Simulation summary

r²SCAN gives AuRhO2 (space group R-3m) a G of 51 GPa and a modulus of elasticity in tension of 141 GPa.

r²SCAN predicts that Ni16CoFe6Si7O40 (space group Imm2) has a heat of formation of -1.82 eV per atom.

r²SCAN gives YScZrO5 (space group P-1) an atomic volume of 12.7 Å³/atom.

r2SCAN+rVV10 gives KTl8ScTe6 (space group I4/m) an atomic volume of 32.2 Å³/atom.

r²SCAN gives Co2GeS4 (space group Pnma) (remark: the magnetic order is undecided) a magnetic moment per atom of 0.29 μB/atom.

r²SCAN predicts that AlGe3N5 (space group Cm) has a ρ of 4.86 g/cm3, an energy above the lowest-energy combination of other phases of 52 meV/atom and a cohesive energy (E_coh) of 4.79 eV per atom.

r2SCAN+DMFT at 600 K gives Sr3Nb4O12 (space group Im-3) a proportion of states on the magnetic ions at the poorer edge of the DMFT band gap, defined as 0 if the gap is absent or set by a broad band of 0.00 %.

r²SCAN predicts that MnAs (manganese arsenide) (space group P63/mmc) has a ρ of 5.03 g/cm3, an energy above the lowest-energy combination of other phases of 136 meV/atom, a cohesive energy (E_coh) of 3.36 eV per atom and a density of states at the Fermi level of 0.25 per eV per atom. Experimentally, MnAs (hexagonal, P63/mmc) has a density of 6.2 g/cm³ (X-ray diffraction).